Calculated properties

Compound  Symmetry  Case  Method  Remark  Result
SiGe (F-43m) with C replacing 0.926% of the Ge atoms (2.2×10²⁰ cm⁻³)  -  ordered alloy, neutral dopants in a periodic supercell, undoped r2SCAN lattice parameters, without SOC  r2SCAN  not checked against measurements  energy of the conduction valley at L relative to the band edge (undoped host) 0.421 eV; change on doping in the energy of the conduction valley at L relative to the band edge -0.065 eV
bare Cu(111)  -  inhibitor layer of 3-hexyne (bound by hexyne → C6H9* + ½ H2), 1.48 nm² cell  r2SCAN+rVV10  this method missed its lab check on layers' densities and losses  saturation coverage (until sites run out or further molecules gain over 0.7 eV less than the first) 2.7 molecules per nm²
amorphous InZnO_x (In/Zn = 1/3)  -  In atom (bonded to 5 O and 1 H; to 6 O without the defect; 1.84 Å from the defect) at an O vacancy holding two H (charge 0; as two H on metals; the missing O was bonded to 2 In and 2 Zn; nearest metals Zn at 1.9 Å, Zn at 2.3 Å, In at 2.4 Å, In at 2.6 Å and Zn at 2.7 Å)  LAK on r2SCAN geometries  such values missed their lab check, which had only other elements; a learned potential made the glass; includes a lasting rearrangement of the glass  quadrupole coupling C_Q of ¹¹⁵In 128 MHz
β-Si3N4  P63/m  Si on N's site next to a vacancy of N, charge -2, on the N site with 3 Si at 1.73 to 1.74 Å, atom: Si with 4 Si at 2.18 to 2.61 Å and 1 N at 2.81 Å, part of the defect  r2SCAN ΔSCF  such values missed their lab check; the frozen core may make Si's shifts 10 to 20% too large  core-level Si 2p binding-energy shift (relative to the perfect crystal) -5.62 eV; initial-state part of the Si 2p shift (relative to the perfect crystal) -4.73 eV; final-state (screening) part of the Si 2p shift (relative to the perfect crystal) -0.89 eV
reaction HF + Si(OH)3(OHf(OH)3) → Si(OH)4 + HfF(OH)3 in aqueous solution  -  1 M undissociated species in pure water, implicit solvent only  ωB97M-V/C-PCM//B3LYP-D4  checked against only a few measurements  Gibbs energy of reaction at 25 °C -32.9 kJ/mol
N occupying the oxygen site in a-InGaZnO4  -  on a host O site, original nearest neighbours Ga (1.85 Å), Ga (1.86 Å) and Zn (2.11 Å)  HISS  a learned potential made the glass; not checked against measurements, and a related check on crystals missed; a single hole may be bound too weakly; one site in one model  transition level below conduction band (0/-1) 1.16 eV; transition level above valence band (0/-1) 2.11 eV
cubic scandium oxide  -  Zn_i defect  r2SCAN with HSE06 band edges  a lower state may be missing; the host's gap may be too narrow  transition level above valence band (+2/0) 4.38 eV; transition level below conduction band (+2/0) 1.31 eV; transition level above valence band (0/-2) 5.18 eV; transition level below conduction band (0/-2) 0.51 eV
(001)-oriented polar orthorhombic Hf0.5Zr0.5O2 (space group Pca2_1) between short-circuited titanium-terminated TiN(111) electrodes  -  8 cation planes thick, ordered alloy, rock-salt TiN strained to fit the film, abrupt single-domain model, polarization counted from cubic fluorite, with 1 O removed for each outermost cation at its top interface, polarized away from the top interface  r2SCAN+rVV10  not checked against measurements; the film became distorted at an interface  out-of-plane polarization in the film's middle as a share of the bulk's 86 %